{"compound": "C4 Hf3 Nb1", "space_group": "No. 65", "method": "DFT-r2SCAN", "electron-phonon coupling constant λ": 0.429, "mean free path of electrons at room temperature [nm]": 9.048}
{"compound": "S3 Se7 Sn1 W4", "space_group": "No. 156", "system": "same cell size and shape as SnPt4S3Se7", "method": "rVV10", "min. optical phonon freq. at Γ (imag. as negative) [1/cm]": 21.77}